## Ba₃Ca₃TlBi₂F (space group Amm2)
r²SCAN+rVV10 results
magnetic moment per atom: 0.0 μB/atom

## K₂LiIrO₆ (space group Fm-3m)
GGA-PBE results
magnetic moment per atom: 0.0 μB/atom

## GdPdSn (space group Pnma)
GGA-PBE results
magnetic moment per atom: 0.0 μB/atom

## GdPt₉ (space group R-3m)
GGA-PBE results
magnetic moment per atom: 0.0 μB/atom

## Ti6O3Te4I2 (space group Immm)
r²SCAN+D4 results
magnetic moment per atom: 0.0 μB/atom

## ZnMn4O5 (space group R3m)
r²SCAN+U results
magnetic moment per atom: 0.0 μB/atom

## TaNS (space group P63mc)
r²SCAN+rVV10 results
magnetic moment per atom: 0.0 μB/atom

## Pb₄CuO₅ (space group P2₁/m)
r²SCAN results
magnetic moment per atom: 0.0 μB/atom

## CsTh₂Se₆ (space group Immm)
r²SCAN results
magnetic moment per atom: 0.0 μB/atom

## K₃Si₂F₁₁ (space group C2/m)
r²SCAN+rVV10 results
magnetic moment per atom: 0.0 μB/atom

## Ni₂Ru (space group Immm)
GGA-PBE results
magnetic moment per atom: 0.3 μB/atom

## Zr₅Sb₄ (space group P6₃/mcm)
r²SCAN results
magnetic moment per atom: 0.0 μB/atom

## Ra₂HgWO₆ (space group I4/m)
r²SCANh results
magnetic moment per atom: 0.0 μB/atom

## HgAu₂GeTe₄ (space group I222)
r²SCAN+rVV10 results
magnetic moment per atom: 0.0 μB/atom

## Ni₂CrF₆ (space group P4₂/mnm)
r²SCAN+U results
magnetic moment per atom: 0.0 μB/atom

## K3NaAlH6 (space group P-3m1)
r²SCAN results
magnetic moment per atom: 0.0 μB/atom

## Ba₃NiRuSbO₉ (space group P-3m1)
r²SCAN+U results
magnetic moment per atom: 0.0 μB/atom

## LaAu3Sb2 (space group P4/nmm)
r²SCAN results
magnetic moment per atom: 0.0 μB/atom

## MgMnO₃ (space group R3c)
r²SCAN+U results
magnetic moment per atom: 0.6 μB/atom

## Li₄MgAs₂ (space group R-3m)
r²SCAN results
magnetic moment per atom: 0.0 μB/atom

## Nb3Sb7 (space group Im-3m)
r²SCAN results
magnetic moment per atom: 0.0 μB/atom

## Lu₂MnGa₆ (space group Fm-3m)
GGA-PBE results
magnetic moment per atom: 0.2 μB/atom

## Mg4V5O9 (space group C2/m)
r²SCAN+U results
magnetic moment per atom: 0.0 μB/atom

## Na₂Yb₇As₆ (space group R-3)
GGA-PBE results
magnetic moment per atom: 0.1 μB/atom